Computed values

We ran r²SCAN on Ni2CoAl in F-43m, no. 216 and found that its E_form is -0.28 eV per atom. We ran r²SCAN on V3AsSe3 in P63/m, no. 176 and found that its E_form is -0.87 eV per atom. When MnCoNi14 in Amm2, no. 38 is calculated with r²SCAN, the E_form is -0.02 eV per atom. We ran r²SCAN on Ti3Fe2Rh in P4/mmm, no. 123 and found that its E_form is -0.45 eV per atom.